Simulation summary

| Compound | Symmetry | Method | Mean distance from the Na site to its 18 nearest neighbours [Å] |
|---|---|---|---|
| NaBe4As2P | C2/m | HSE06 | 3.376 |